Simulation summary

Crystal & Case & Theory & Remark & min. Na–1NN distance [Å] \\
\hline
ferroelectric sodium nitrite & +0.75% shear strain between [010] and [100] & r2SCAN & doubtful & 2.423 \\